Calculated properties

r2SCAN run on Mg₂Sc₂Zr (I4/mmm) finished: volume = 24 Å³/atom
PBEsol+DMFT run on CoNi₂Cu₃ (Pm) finished: largest lasting moment of a d shell in the paramagnet = 1.107 μB, largest instantaneous moment of a d shell = 1.665 μB, mass enhancement of the quasiparticles = 2.676
r2SCAN run on LaNbPO (P4/nmm) finished: volume = 19 Å³/atom
LDA run on BaRh2Zn (R-3m), Ag substituting for Rh, 25% Ag finished: density of states within about 0.4 eV of the Fermi level = 0.622 states/eV per atom
r2SCAN run on HfTe₄ (P4/mcc), (110) surface plane, thickness t = 13.8 Å finished: surface energy = 0.1 J/m2
r2SCAN run on ordered Ta₀.₅Nb₀.₅MoP₂ (P3m1), neutral V_P (site 7 of 8), 48-atom supercell, referenced to the pure elements (remark: doubtful: it includes the strain energy of another functional's geometry) finished: formation energy = 3.8 eV
PBEsol run on Zr₃IrN (Cmcm), Sn_Zr (15-fold site), site fraction 1/18 finished: density of states within about 0.4 eV of the Fermi level = 0.631 states/eV per atom
HISS run on Y₂PdAg (P4/mmm), (110) surface plane, thickness t = 5.0 Å finished: density of states within about 0.2 eV of the Fermi level = 0.759 states/eV per atom